Simulation summary

Ca6SiN2 (C2/m)
functional: r2SCAN+rVV10
cell volume per atom: 25.2 A^3/atom

Sr2CoZnN (P4/mmm)
functional: r2SCAN
position of the lowest plasmon resonance: 6.37 eV